Computed values

TiRu6Al5 (Cmmm) by HISS -> electronic density of states near the Fermi level (within about 0.4 eV) 0.483 states/eV per atom
CaCuBi (P-62m), (10-10) surface, 12.4 Å film by r²SCAN+D3(BJ)-ATM -> electronic density of states near the Fermi level (within about 0.2 eV) 0.046 states/eV per atom